Q: What does DFT-PBEsol give for a neutral Mg vacancy defect (VMg) (site 5 of 5) in Mg14AgIn (#123) (32-atom cell, chemical potentials of the pure elements)?
A: The formation energy is 0.83 eV.

Q: What does DFT-HSE06 give for a neutral Sb-on-As antisite defect (SbAs) (site 3 of 4) in Al3As2Sb (#6) (48-atom cell, chemical potentials of the pure elements)?
A: The formation energy is 0.68 eV.

Q: What does DFT-HSE06 give for a neutral Zr vacancy defect (VZr) in Sc2Zr2Ag (#139) (25-atom cell, chemical potentials of the pure elements) (remark: doubtful: it includes the strain energy of another functional's geometry)?
A: The formation energy is 2.08 eV.

Task: estimate the DFT (LDA) result for a neutral Se vacancy defect (VSe) in Cd2Zn2S3Se (#3) (32-atom cell, chemical potentials of the pure elements) (remark: doubtful: it includes the strain energy of another functional's geometry).
Answer: formation energy 3.37 eV

Q: What does DFT-HSE06 give for a neutral Cu vacancy defect (VCu) in Pd5Cu2Sb (#12) (32-atom cell, chemical potentials of the pure elements) (remark: doubtful: it includes the strain energy of another functional's geometry)?
A: The formation energy is 1.25 eV.

Q: What does DFT-PBEsol give for a neutral Bi-on-In antisite in In2BiTe (R-3m) (28-atom cell, from the pure elements)?
A: The formation energy is 0.14 eV.

Q: What does DFT-PBEsol give for a neutral In vacancy defect (VIn) (5-fold site) in Sr3In8Sn3 (#12) (28-atom cell, chemical potentials of the pure elements)?
A: The formation energy is 0.26 eV.

Task: estimate the DFT-PBEsol result for a neutral Co-on-Sc antisite defect (CoSc) in ScZrCoGe2 (#12) (30-atom cell, chemical potentials of the pure elements).
Answer: formation energy 3.02 eV

Q: What does r²SCAN+SOC give for a neutral Ti vacancy defect (VTi) (site 1 of 3) in ZrTi3Pt4Si4 (#6) (24-atom cell, chemical potentials of the pure elements)?
A: The formation energy is 3.02 eV.

Task: estimate the DFT-r2SCAN result for a neutral Ca vacancy defect (VCa) in Ca2Mg2CuP3 (#194) (48-atom cell, chemical potentials of the pure elements).
Answer: formation energy 4.67 eV

Q: What does DFT-HSE06 give for a neutral Al vacancy in InGa3Al2As6 (P1) (36-atom cell, from the pure elements) (remark: doubtful: it includes the strain energy of another functional's geometry)?
A: The formation energy is 4.92 eV.

Q: What does rSCAN give for a neutral As-on-Ga antisite defect (AsGa) (site 4 of 6) in Ga3P2As (#156) (48-atom cell, chemical potentials of the pure elements) (remark: doubtful: it includes the strain energy of another functional's geometry)?
A: The formation energy is 2.56 eV.

Q: What does DFT-HSE06 give for a neutral Si interstitial in Y4SiSbTe2 (P2/m) (32-atom cell, from the pure elements) (remark: doubtful: it includes the strain energy of another functional's geometry)?
A: The formation energy is 2.27 eV.

Q: What does DFT (LDA) give for a neutral Zr vacancy in ZrPdSi (Pnma) (24-atom cell, from the pure elements)?
A: The formation energy is 4.42 eV.

Q: What does HSE06+D3(BJ) give for a neutral Cl vacancy (site 2 of 3) in TiN3Cl3 (P-1) (28-atom cell, from the pure elements) (remark: doubtful: it includes the strain energy of another functional's geometry)?
A: The formation energy is 2.04 eV.

Q: What does DFT-HSE06 give for a neutral S vacancy defect (VS) in Cu2InAlSSe3 (#1) (40-atom cell, chemical potentials of the pure elements) (remark: doubtful: it includes the strain energy of another functional's geometry)?
A: The formation energy is 3.09 eV.

Q: What does DFT-PBEsol give for a neutral Ru vacancy (site 2 of 2) in Ti5Ru4Ga (P4/mmm) (40-atom cell, from the pure elements)?
A: The formation energy is 2.37 eV.

Task: estimate the MACE-MPA-0 (machine-learned potential) result for a neutral Hf-on-Ir antisite defect (HfIr) (site 2 of 2) in HfMnIr2 (#47) (32-atom cell, chemical potentials of the pure elements).
Answer: formation energy 1.68 eV

Task: estimate the r²SCAN+SOC result for a neutral H interstitial in NbV2 (Fd-3m) (24-atom cell, Nb-rich).
Answer: formation energy -0.74 eV

Q: What does MACE-MPA-0 (machine-learned potential) give for a neutral Al vacancy defect (VAl) in Sr2RuAlO6 (#225) (40-atom cell, chemical potentials of the pure elements) (remark: not the ground state)?
A: The formation energy is 8.00 eV.

Task: estimate the MS0 result for a neutral Cl vacancy defect (VCl) in a sheet of CaOCl (24-atom cell, chemical potentials of the pure elements) (remark: doubtful: it includes the strain energy of another functional's geometry).
Answer: formation energy 2.67 eV

Q: What does PET-OMat-S (machine-learned potential) give for a neutral As vacancy defect (VAs) in BaPd2PAs (#139) (30-atom cell, chemical potentials of the pure elements)?
A: The formation energy is 1.79 eV.

Q: What does DFT-r2SCAN give for a neutral S vacancy defect (VS) (6-fold site) in a sheet of Sb2STe2 (40-atom cell, chemical potentials of the pure elements) (remark: doubtful: the cells may differ in a second way, such as a distortion that only some of them made, so their differences needn't come from the stated change)?
A: The formation energy is 1.28 eV.

Q: What does DFT-HSE06 give for neutral interstitial Sr (Sr(i)) in Sr5Ag3 (#69) (32-atom supercell, Sr-rich conditions) (remark: doubtful: it includes the strain energy of another functional's geometry)?
A: The formation energy is 1.89 eV.